First-principles data

Within PBE, the (001) rutile titanium dioxide surface (5.9 Å slab) is found to have a mean NN distance of 1.801 Å, a slab thickness d between the centres of the outermost atoms of 4.736 Å and a minimum nearest-neighbour distance of 1.781 Å.
Within PBEsol, the (100) face of monoclinic yttrium niobate (YNbO4) [P21] (5.1 Å slab) is found to have a mean NN distance of 1.968 Å, a slab thickness d between the centres of the outermost atoms of 4.340 Å and a minimum nearest-neighbour distance of 1.820 Å.
A sheet of InSe [R3m] (1 layer) was studied in PBE+D3(BJ), where its mean NN distance equals 2.656 Å, its thickness t measured between outermost atomic centres equals 5.384 Å and its lattice parameter a equals 4.013 Å.
the (001) D1a Ni4W surface (3.6 Å slab) was studied in PBE, where its mean NN distance equals 2.401 Å, its slab thickness d between the centres of the outermost atoms equals 1.725 Å and its minimum nearest-neighbour distance equals 2.401 Å.
the (110) tetragonal GeNiPtSi surface [P4mm] (4.8 Å slab) was studied in PBE, where its mean NN distance equals 2.440 Å, its slab thickness d between the centres of the outermost atoms equals 2.619 Å and its minimum nearest-neighbour distance equals 2.406 Å.
Within PBEsol, the (010) surface of PtGe2 [Pnnm] (6.2 Å film) is found to have a mean NN distance of 2.467 Å, a slab thickness d between the centres of the outermost atoms of 4.641 Å and a minimum nearest-neighbour distance of 2.463 Å.
the (111) fluorite-type nickel disilicide surface (12.4 Å slab) was studied in PBEsol, where its mean NN distance equals 2.317 Å, its slab thickness d between the centres of the outermost atoms equals 10.68 Å and its minimum nearest-neighbour distance equals 2.299 Å.
Within PBE, the (100) α-PbO2-type tin dioxide surface [Pbcn] (4.8 Å slab) is found to have a mean NN distance of 2.002 Å, a slab thickness d between the centres of the outermost atoms of 4.618 Å and a minimum nearest-neighbour distance of 1.981 Å.
Within PBEsol, the (11-20) alpha-sodium aluminate surface [R-3m] (7.2 Å slab) is found to have a mean NN distance of 1.962 Å, a slab thickness d between the centres of the outermost atoms of 6.433 Å and a minimum nearest-neighbour distance of 1.765 Å.
the (0001) hcp nickel surface [P63/mmc] (4.0 Å slab) was studied in PBEsol, where its mean NN distance equals 2.407 Å, its slab thickness d between the centres of the outermost atoms equals 1.949 Å and its minimum nearest-neighbour distance equals 2.407 Å.
the (001) MnP-type platinum monogermanide surface [Pnma] (6.1 Å slab) was studied in r2SCAN, where its mean NN distance equals 2.508 Å, its slab thickness d between the centres of the outermost atoms equals 5.162 Å and its minimum nearest-neighbour distance equals 2.481 Å.
Within r2SCAN, the (010) orthorhombic As2Ga3P surface [Imm2] (5.9 Å slab) is found to have a mean NN distance of 2.392 Å, a slab thickness d between the centres of the outermost atoms of 4.425 Å and a minimum nearest-neighbour distance of 2.368 Å.
Within PBEsol, the (100) orthorhombic copper germanium selenide surface (8.0 Å slab) is found to have a mean NN distance of 2.348 Å, a slab thickness d between the centres of the outermost atoms of 6.503 Å and a minimum nearest-neighbour distance of 2.316 Å.
Within PBE, the (11-20) face of trigonal CdZn2Se3 (cadmium zinc selenide) [P3m1] (4.2 Å slab) is found to have a mean NN distance of 2.439 Å, a slab thickness d between the centres of the outermost atoms of 2.775 Å and a minimum nearest-neighbour distance of 2.397 Å.
the (010) orthorhombic ordered RuP0.5As0.5 surface [Pmc21] (19.4 Å slab) was studied in PBE, where its mean NN distance equals 2.308 Å, its slab thickness d between the centres of the outermost atoms equals 18.16 Å and its minimum nearest-neighbour distance equals 2.199 Å.
The (100) face of tetragonal TaMoN (tantalum molybdenum nitride) [P4/nmm] (6.1 Å slab) was studied in PBEsol, where its mean NN distance equals 2.084 Å, its slab thickness d between the centres of the outermost atoms equals 4.619 Å and its minimum nearest-neighbour distance equals 2.003 Å.
The (110) face of tetragonal Fe2CoNi intermetallic [P4/mmm] (6.1 Å slab) was studied in PBEsol, where its mean NN distance equals 2.377 Å, its slab thickness d between the centres of the outermost atoms equals 4.136 Å and its minimum nearest-neighbour distance equals 2.323 Å.
Within PBEsol, the (11-20) rhombohedral AsK4PZn surface [R3m] (11.3 Å slab) is found to have a mean NN distance of 2.776 Å, a slab thickness d between the centres of the outermost atoms of 8.651 Å and a minimum nearest-neighbour distance of 2.193 Å.
Within PBEsol, the (010) monoclinic BiGe2SbTe5 surface [Cm] (12.1 Å slab) is found to have a mean NN distance of 2.809 Å, a slab thickness d between the centres of the outermost atoms of 9.815 Å and a minimum nearest-neighbour distance of 2.744 Å.
Within PBE, a (0001) slab of HfSn2 intermetallic (t ≈ 13 Å, outermost Sn atoms replaced with Si) is found to have a mean NN distance of 2.792 Å, a thickness t measured between outermost atomic centres of 9.944 Å and a dNN between a substituted site and the rest of the film of 2.726 Å.
Within PBEsol, the (001) pyrite iridium disulfide surface (5.7 Å slab) is found to have a mean NN distance of 2.294 Å, a slab thickness d between the centres of the outermost atoms of 4.131 Å and a minimum nearest-neighbour distance of 2.283 Å.
Within LDA, the (100) tetragonal rutile vanadium dioxide surface (9.1 Å slab) is found to have a mean NN distance of 1.821 Å, a slab thickness d between the centres of the outermost atoms of 8.736 Å and a minimum nearest-neighbour distance of 1.742 Å.
the (11-20) trigonal ordered Cd0.5Zn0.5O surface [P3m1] (6.8 Å slab) was studied in PBEsol, where its mean NN distance equals 1.960 Å, its slab thickness d between the centres of the outermost atoms equals 5.408 Å and its minimum nearest-neighbour distance equals 1.860 Å.
A (0001) film of TaGe2 (about 9 Å thick, with Al for the outermost Ge) was studied in PBEsol, where its mean NN distance equals 2.636 Å, its thickness t measured between outermost atomic centres equals 7.022 Å and its dNN between a substituted site and the rest of the film equals 2.726 Å.